DFT results

Calculations on V₄Mo₃Cr in P4/mmm with r²SCAN yield an interband contribution to ε2 at 0.5 eV of 85, an interband contribution to ε2 at 0.75 eV of 47, an interband contribution to ε2 at 1 eV of 34, an interband contribution to ε2 at 1.25 eV of 32, an interband contribution to ε2 at 1.5 eV of 28 and an interband contribution to ε2 at 2 eV of 29.